Computed values

Task: estimate the HISS result for Pt on Si's site next to interstitial C in diamond cubic Si in Fd-3m (net spin 1 μB at charge +1 and 0 μB at charge 0, in a metastable form at charge +1) (remark: the same atoms are lower as another defect; the spin is unsure).
Answer: mass-weighted displacement ΔQ between charge states +1 and 0 1.61 amu^½ Å and largest shift in atomic position between the relaxed +1 and 0 charge states 0.13 Å

Task: estimate the HSE06 on r2SCAN geometries result for an O atom (bonded to 2 In and 2 Ga; 3.96 Å from the defect) at an O vacancy holding one H (charge -1; as H on metal; the missing O was bonded to 2 In and 1 Ga; nearest metals In at 1.9 Å, In at 2.1 Å, Ga at 2.4 Å, Ga at 3.3 Å and Ga at 3.4 Å) in amorphous phase of In-Ga-Zn-O with 3:2:1 cation stoichiometry (remark: such values missed their lab check; a learned potential made the glass; it may ionize in a larger cell; metals trap two of the electrons, and in HSE06 such forms are almost never as stable as charge +1).
Answer: C_Q(¹⁷O) 2.30 MHz

Q: What does r2SCAN+rVV10 give for a surface Ta atom (bonded to H and 3 N, and to C and Si of the adsorbate; 0.1 Å above the adsorbate-free surface's top heavy atom) beside reacted SiMe3(NMe2) (split into C4H12NSi (on Ta), CH2 (on Ta) and H (on Ta)) on bare θ-TaN(0001), ending in Ta (coverage 1.12 per nm²) (remark: the surface is metastable, as it has a lower form; other products may be lower)?
A: The Ta-H bond distance is 2.18 Å, the shortest Ta–N bond length is 2.25 Å, the maximum Ta–N bond length is 2.28 Å, the tantalum–carbon bond distance to the adsorbate is 2.66 Å and the tantalum–silicon bond distance to the adsorbate is 2.69 Å.

Q: What does PBEsol on HSE06 geometries give for Zr_Al–H_i in AlN (charge +1, spin 1/2, about Cs symmetry, nucleus: Zr with 5 N at 2.04 to 2.90 Å and 1 H at 2.09 Å, part of the defect, 2.09 Å from the atom with the most spin) (remark: this charge is never the stable one; the isotropic part lacks core polarization)?
A: The ⁹¹Zr anisotropic hyperfine coupling constant b (A∥ = a + 2b) is -14.0 MHz.

Q: What does harmonic transition-state theory on rev-vdW-DF2 give for Al(CH3)Cl* → AlCl* + CH3* on aluminum-terminated D0₂₃-phase ZrAl3(110) (remark: this method missed its lab check on barriers)?
A: The log10 of the rate constant of the forward reaction in s⁻¹ at 200 °C is 8.0, the log10 of the rate constant of the forward reaction in s⁻¹ at 300 °C is 8.7, the log10 of the rate constant of the forward reaction in s⁻¹ at 400 °C is 9.2 and the base-10 logarithm of the per-site reverse rate constant in s⁻¹ at 300 °C and unit coverages is 12.0.

Task: estimate the HSE06-D3(BJ)//r2SCAN+rVV10 result for the reaction GaCl3(g) → GaCl2* + Cl* (dissociative adsorption) at the two atoms of one dimer (bare As and bare As) on bare AlAs(001)-c(4×4)β (site on the central dimer of its block, 1.28 nm² cell) (remark: its k-points omit Γ, so the gap may be too wide).
Answer: calculated energy gap of the unreacted thin slab including surface states 1.64 eV, E_HOMO − E_vac of the slab before the reaction step -5.55 eV, energy of the slab's lowest unoccupied state relative to the vacuum level before reaction -3.91 eV, calculated thin-slab Eg at the TS including surface states 1.26 eV and calculated final-state thin-slab band gap (products adsorbed, surface states included) 1.75 eV

Task: estimate the r2SCAN+rVV10 result for a shorted MIM capacitor with a wurtzite Al0.67Sc0.33N(0001) dielectric and Mo(110) electrodes (8 cation planes thick, ordered alloy with zigzag chains of the rarer cation, bcc Mo strained to fit the film, abrupt single-domain model, with 1 N removed and 1 O added for each outermost cation at its top interface, polarized toward the top interface, at the interface that the polarization points toward) (remark: not checked against measurements; the film reconstructed here).
Answer: number of contacts per unit area between film Al and electrode Mo atoms 24.1 per nm², min. contact length (film Al to electrode Mo) 2.51 Å, ⟨d⟩ of Al(film)–Mo(electrode) contacts 2.86 Å, number of contacts per unit area between film Sc and electrode Mo atoms 14.5 per nm², min. contact length (film Sc to electrode Mo) 2.81 Å and ⟨d⟩ of Sc(film)–Mo(electrode) contacts 3.21 Å

Q: What does G0W0@ωB97X-D3(BJ)//ωB97X-D3(BJ) give for gaseous YCl2(NEtMe) (name: dichloro(ethylmethylamido)yttrium) (remark: not checked against measurements)?
A: The electron binding energy of occupied level 19, numbered downward from the highest with degenerate levels taken together is 33.0 eV.

Q: What does RPBE//r2SCAN+rVV10 give for the reaction O-AlMe(OiPr)* + N2H4 → O-Al(OiPr)(NHNH2)* + CH4 (co-reactant's ligand exchange; following O-H* + AlMe2(OiPr) → O-AlMe(OiPr)* + CH4; the grafted Al is bonded to one O and one OH of the surface) on α-cristobalite SiO2(101) slab with 4.9 single Si–OH groups per square nanometer of surface (calculated in a cell of 1.63 square nanometers) (remark: not checked against measurements)?
A: The energy of the separated products relative to the separated reactants is -0.58 eV, the ΔE from infinitely separated reactants to infinitely separated products for the best of the sites tested is -0.84 eV, the E(adsorbed products before desorption) − E(separated reactants) is -0.49 eV and the energy of desorption of the volatile reaction product is -0.10 eV.

Q: What does rev-vdW-DF2 give for the band of the O-H stretch of hydrogen-bonded OH bonded to In and Zn (one mode per cell) at the reacting site before the step O-H* + O-SiH2(NHtBu)* → (O)2SiH2* + tBuNH2 (earlier: SiH2(NHtBu)2 binds at O-H and loses NHtBu as tBuNH2) on amorphous InGaZnO4 with 6.9 OH per nm² (1.2 nm² cell) (remark: such values missed their lab check in r2SCAN+rVV10; one small patch, and a learned potential made the glass)?
A: The ω_harm is 3484 1/cm.

Task: estimate the r2SCAN result for an N dangling bond (backed by two Si and one Ga) near the interface of Si3N4 on the polar faces of Al0.25Ga0.75N (1.4 Å into the amorphous Si3N4 from interface 1, the metal face, (0001), of Al0.25Ga0.75N against Si3N4, total charge 0, reaction: N-H + H′2 → N-H′ + HH′) (remark: one path at one site in one model; more than one step, with one saddle converged; not checked against measurements).
Answer: forward activation energy 1.66 eV and activation energy of the reverse reaction 1.66 eV

Task: estimate the r2SCAN+rVV10 result for the reaction Mg-O + NH3 → Mg-NH2 + H-O of one molecule with one Mg-O bond in amorphous CaMgSi2O6 (at one 2.19 Å bond picked as typical, with the attacked Mg bonded to 6 O, and the leaving O to 1 Si, 2 Mg and 1 Ca at angles of 93°, 113° and 138° to the bond, at the transition state) (remark: a learned potential made the glass; other bonds change too).
Answer: Bader charge on the attacked Mg atom 1.69 e, AIM charge on the departing oxygen atom -1.54 e, net atomic charge of the molecule's N from Bader analysis -1.54 e and Bader charge q(H) of the transferred atom 0.59 e